DFT results

compound; symmetry; theory; hole density-of-states effective mass (HSE06) [m₀]
ordered Mg0.6Hg0.4Se; I-4m2; HSE06 with spin-orbit coupling where it matters, at 300 K; 1.11